First-principles data

| Formula | Symmetry | Method | Result | measured |
|---|---|---|---|---|
| monoclinic Al2SrGeO6 | P21/c | r2SCAN meta-GGA | m*_DOS,e 0.42 m_e; hole DOS mass 8.42 m_e; smallest vertical gap to the next band up among states near the conduction band edge 1.64 eV; smallest principal value of the conduction-band effective mass tensor 0.40 m_e; largest principal value of the conduction-band effective mass tensor 0.45 m_e; abs(Ec↑ − Ec↓) 0.00 eV | - |
| cubic radium bromide (RaBr2) | Fm-3m | r2SCAN meta-GGA | m*_DOS,e 0.33 m_e; hole DOS mass 4.70 m_e; smallest vertical gap to the next band up among states near the conduction band edge 1.15 eV; smallest principal value of the conduction-band effective mass tensor 0.33 m_e; largest principal value of the conduction-band effective mass tensor 0.33 m_e; abs(Ec↑ − Ec↓) 0.00 eV | - |
| K2SnSi3O9·H2O | P21/c | r2SCAN meta-GGA | m*_DOS,e 0.50 m_e; hole DOS mass 8.20 m_e; smallest vertical gap to the next band up among states near the conduction band edge 0.79 eV; smallest principal value of the conduction-band effective mass tensor 0.46 m_e; largest principal value of the conduction-band effective mass tensor 0.54 m_e; abs(Ec↑ − Ec↓) 0.00 eV | - |
| TmAgGeTe3 | P3m1 | r2SCAN+rVV10, without spin-orbit coupling, at 300 K | m*_DOS,e 1.37 m_e; hole DOS mass 1.54 m_e | - |
| monoclinic Li2Na3SbO5 | C2/m | r2SCAN meta-GGA | m*_DOS,e 0.43 m_e; hole DOS mass 16.16 m_e; smallest vertical gap to the next band up among states near the conduction band edge 2.36 eV; smallest principal value of the conduction-band effective mass tensor 0.40 m_e; largest principal value of the conduction-band effective mass tensor 0.48 m_e; abs(Ec↑ − Ec↓) 0.00 eV | - |
| orthorhombic In2ZnNF5 | Pmn21 | r2SCAN+rVV10 | m*_DOS,e 0.31 m_e; hole DOS mass 6.48 m_e; smallest vertical gap to the next band up among states near the conduction band edge 1.99 eV; smallest principal value of the conduction-band effective mass tensor 0.31 m_e; largest principal value of the conduction-band effective mass tensor 0.32 m_e; abs(Ec↑ − Ec↓) 0.00 eV | - |
| orthorhombic Tl2Si2O5 | Pbcn | r2SCAN, without spin-orbit coupling, at 300 K | m*_DOS,e 1.71 m_e; hole DOS mass 1.97 m_e | - |
| tetragonal cadmium sulfide (CdS) | P4/nmm | r2SCAN+rVV10 | m*_DOS,e 0.41 m_e; hole DOS mass 1.46 m_e; smallest vertical gap to the next band up among states near the conduction band edge 0.13 eV; smallest principal value of the conduction-band effective mass tensor 0.25 m_e; largest principal value of the conduction-band effective mass tensor 1.11 m_e; abs(Ec↑ − Ec↓) 0.00 eV | CdS (P63mc): electron mass 0.2 m_e (0 K) |
| orthorhombic Cd2AgBaNa2P3 | C2221 | r2SCAN meta-GGA | m*_DOS,e 0.12 m_e; hole DOS mass 0.42 m_e; smallest vertical gap to the next band up among states near the conduction band edge 0.65 eV; smallest principal value of the conduction-band effective mass tensor 0.08 m_e; largest principal value of the conduction-band effective mass tensor 0.29 m_e; abs(Ec↑ − Ec↓) 0.00 eV | - |
| Sr2Y3N3H4 | I4/mmm | r2SCAN meta-GGA | m*_DOS,e 0.59 m_e; hole DOS mass 1.65 m_e; smallest vertical gap to the next band up among states near the conduction band edge 0.92 eV; smallest principal value of the conduction-band effective mass tensor 0.19 m_e; abs(Ec↑ − Ec↓) 0.00 eV; CB to CB+1 separation ΔE at the CBM k-point 1.01 eV | - |
| α-strontium bromide | - | r2SCAN meta-GGA | m*_DOS,e 0.33 m_e; hole DOS mass 4.46 m_e; smallest vertical gap to the next band up among states near the conduction band edge 0.47 eV; smallest principal value of the conduction-band effective mass tensor 0.32 m_e; largest principal value of the conduction-band effective mass tensor 0.36 m_e; abs(Ec↑ − Ec↓) 0.00 eV | - |
| GaN | P4/nmm | r2SCAN+rVV10 | m*_DOS,e 0.42 m_e; hole DOS mass 2.89 m_e; smallest vertical gap to the next band up among states near the conduction band edge 0.48 eV; smallest principal value of the conduction-band effective mass tensor 0.25 m_e; largest principal value of the conduction-band effective mass tensor 1.21 m_e; abs(Ec↑ − Ec↓) 0.00 eV | GaN (phase not stated): electron mass 0.2 m_e (isotropic, conduction band minimum) |
| monoclinic Ga2InCa2GeSi2O12F | P21/m | r2SCAN meta-GGA | m*_DOS,e 0.46 m_e; hole DOS mass 18.25 m_e; smallest vertical gap to the next band up among states near the conduction band edge 1.51 eV; smallest principal value of the conduction-band effective mass tensor 0.41 m_e; largest principal value of the conduction-band effective mass tensor 0.54 m_e; CB to CB+1 separation ΔE at the CBM k-point 1.66 eV | - |
| orthorhombic Ta3TlO8F2 | Cmmm | a calculation of effective masses (r2SCAN on HSE06's structure, without spin-orbit coupling) | m*_DOS,e 0.28 m_e; hole DOS mass 5.75 m_e; mean hole effective mass mh* 3.03 m_e; smallest vertical gap to the next band up among states near the conduction band edge 1.50 eV; smallest principal value of the conduction-band effective mass tensor 0.15 m_e; largest principal value of the conduction-band effective mass tensor 0.42 m_e | - |
| orthorhombic GaLi2GeO3N | Ama2 | a calculation of effective masses (r2SCAN on HSE06's structure, without spin-orbit coupling) | m*_DOS,e 0.37 m_e; hole DOS mass 4.26 m_e; mean hole effective mass mh* 3.09 m_e; smallest vertical gap to the next band up among states near the conduction band edge 2.78 eV; smallest principal value of the conduction-band effective mass tensor 0.35 m_e; largest principal value of the conduction-band effective mass tensor 0.40 m_e | - |
| rhombohedral MgSr2TeO6 | R-3m | r2SCAN meta-GGA | m*_DOS,e 0.50 m_e; hole DOS mass 2.13 m_e; smallest vertical gap to the next band up among states near the conduction band edge 0.84 eV; smallest principal value of the conduction-band effective mass tensor 0.50 m_e; largest principal value of the conduction-band effective mass tensor 0.53 m_e; abs(Ec↑ − Ec↓) 0.00 eV | - |
| monoclinic Bi2Se3O10 | C2/c | a calculation of effective masses (r2SCAN on HSE06's structure, without spin-orbit coupling) | m*_DOS,e 2.91 m_e; hole DOS mass 9.49 m_e; mean hole effective mass mh* 8.75 m_e; smallest vertical gap to the next band up among states near the conduction band edge 0.09 eV; smallest principal value of the conduction-band effective mass tensor 0.63 m_e; largest principal value of the conduction-band effective mass tensor 10.87 m_e | - |
| cubic ZrNH | F-43m | r2SCAN, without spin-orbit coupling, at 300 K | m*_DOS,e 2.92 m_e; hole DOS mass 5.26 m_e | - |
| Sr2ScSbO6 | P21/c | r2SCAN meta-GGA | m*_DOS,e 0.73 m_e; hole DOS mass 8.65 m_e; smallest vertical gap to the next band up among states near the conduction band edge 0.00 eV; smallest principal value of the conduction-band effective mass tensor 0.62 m_e; largest principal value of the conduction-band effective mass tensor 0.69 m_e; abs(Ec↑ − Ec↓) 0.00 eV | - |
| Ba3Sn3Si2O13 | P-62m | r2SCAN meta-GGA | m*_DOS,e 0.37 m_e; hole DOS mass 7.66 m_e; smallest vertical gap to the next band up among states near the conduction band edge 2.03 eV; smallest principal value of the conduction-band effective mass tensor 0.34 m_e; largest principal value of the conduction-band effective mass tensor 0.40 m_e; abs(Ec↑ − Ec↓) 0.00 eV | - |
| monoclinic NaSbS2 | C2/c | r2SCAN+rVV10 | m*_DOS,e 1.47 m_e; hole DOS mass 0.37 m_e; smallest vertical gap to the next band up among states near the conduction band edge 0.00 eV; smallest principal value of the conduction-band effective mass tensor 0.20 m_e; largest principal value of the conduction-band effective mass tensor 4.50 m_e; abs(Ec↑ − Ec↓) 0.00 eV | - |
| monoclinic CdHgAsBr | P2/m | r2SCAN+rVV10 | m*_DOS,e 0.20 m_e; hole DOS mass 0.79 m_e; smallest vertical gap to the next band up among states near the conduction band edge 0.94 eV; smallest principal value of the conduction-band effective mass tensor 0.12 m_e; largest principal value of the conduction-band effective mass tensor 0.33 m_e; abs(Ec↑ − Ec↓) 0.00 eV | - |
| monoclinic Hf3OS5 | P21/m | r2SCAN+rVV10, without spin-orbit coupling, at 300 K | m*_DOS,e 1.88 m_e; hole DOS mass 2.11 m_e | - |